Simulation summary

| compound | symmetry | case | functional | result |
|---|---|---|---|---|
| W3S4Se2 | Cm, monoclinic | two-dimensional structure, N = 2 layers | rev-vdW-DF2 | average nearest-neighbor distance 2.443 angstrom; vertical height h between the lowest and highest atoms 9.688 angstrom; mean spacing of neighbouring layers 6.365 angstrom |
| NbTiZrN3 | Imm2, orthorhombic | (010) surface plane, 8.9 Å thick film | DFT-PBE | average nearest-neighbor distance 2.142 angstrom; separation of the film's two opposite outermost atomic planes 6.839 angstrom; shortest interatomic distance 2.084 angstrom |
| AlTi | C2/m, monoclinic | (001) surface plane, 8.6 Å thick film | DFT-PBEsol | average nearest-neighbor distance 2.722 angstrom; separation of the film's two opposite outermost atomic planes 6.606 angstrom; shortest interatomic distance 2.710 angstrom |
| WMoO6 | Pm | sheet, 2 layers | rev-vdW-DF2 | average nearest-neighbor distance 1.787 angstrom; vertical height h between the lowest and highest atoms 13.56 angstrom; mean spacing of neighbouring layers 7.208 angstrom |
| Ta2NbAl9 | C2/m | (100) surface, 4.2 Å film | DFT (LDA) | average nearest-neighbor distance 2.667 angstrom; separation of the film's two opposite outermost atomic planes 2.941 angstrom; shortest interatomic distance 2.614 angstrom |
| GaAlAsSb | R3m | (11-20) surface, 4.1 Å film | DFT (LDA) | average nearest-neighbor distance 2.440 angstrom; separation of the film's two opposite outermost atomic planes 2.853 angstrom; shortest interatomic distance 2.389 angstrom |
| MgO | - | (001)-cut slab, approximately 8 Å thick, with Te on the outermost O sites | DFT (LDA) | average nearest-neighbor distance 2.367 angstrom; vertical height h between the lowest and highest atoms 12.58 angstrom; distance from a substituent to the closest unsubstituted atom of the slab 3.552 angstrom |
| CrVO2Cl2 | Pmm2, orthorhombic | two-dimensional structure, N = 3 layers | rev-vdW-DF2 | average nearest-neighbor distance 2.089 angstrom; vertical height h between the lowest and highest atoms 20.69 angstrom; mean spacing of neighbouring layers 7.782 angstrom |